- a free-standing (-111) film of 5 cation layers cut from monoclinic (P21/c) Hf0.5Zr0.5O2, Hf and Zr in alternate planes, 2×1 cell, bare: r2SCAN on r2SCAN+rVV10 geometries (remark: not checked against measurements) surface energy γ (mean of both faces) 1.20 J m-2, E_rel (reference: bulk monoclinic P21/c) 328.5 meV per cation, absolute value of the vacuum-level discontinuity across the film 0.00 eV
- slab model of the antipolar orthorhombic Pbca ZrO2 (100) surface (free-standing, 6 cation layers), Miller indices based on a 10.1 × 5.3 × 5.1 Å unit cell, relaxed in-plane lattice constants, areas taken before relaxation, unpassivated: PBEsol on r2SCAN+rVV10 geometries (remark: not checked against measurements) surface energy γ (mean of both faces) 1.71 J m-2, E_rel (reference: bulk monoclinic P21/c) 517.7 meV per cation, ΔE_bulk of the parent phase relative to the m-phase (P21/c) 41.0 meV per cation, absolute value of the vacuum-level discontinuity across the film 0.00 eV
- freestanding HfO2 membrane with (100) faces and 6 cation layers, derived from the monoclinic P21/c polymorph, 1 O removed per 27 Å² of each surface, with 2 F added in place of each: LDA on r2SCAN+rVV10 geometries (remark: not checked against measurements) surface energy γ (mean of both faces, relative to the crystal and free HF and H2O at 0 K) 0.54 J m-2, relative energy (references: monoclinic P21/c bulk, free HF and free H2O, 0 K) 152.7 meV per cation, reaction energy ΔE_r of the pristine film with HF, releasing H2O, per O replaced by 2 F (negative if favourable) -2.539 eV, absolute value of the vacuum-level discontinuity across the film 0.00 eV